Calculated properties

[r2SCAN+rVV10] wurtzite Al₀.₇₅Sc₀.₂₅N with 4.17% Zn and 4.17% Hf on the cation sublattice, cell and ions relaxed to zero stress, single Al₃₂Sc₁₂Hf₂Zn₂N₄₈ SQS cell: average AIM (Bader) charge of Al = 2.49 e, average AIM (Bader) charge of Hf = 2.32 e, average AIM (Bader) charge of Sc = 1.89 e, average AIM (Bader) charge of Zn = 1.08 e, average AIM (Bader) charge of N = -2.28 e
[r2SCAN+rVV10] AlN:La (8.33 cat%), layered hexagonal structure with the layers fixed flat, epitaxial constraint: wurtzite-phase (0001), biaxial strain +2%, single quasirandom configuration, Al₄₄La₄N₄₈: average AIM (Bader) charge of Al = 2.51 e, average AIM (Bader) charge of La = 1.77 e, average AIM (Bader) charge of N = -2.45 e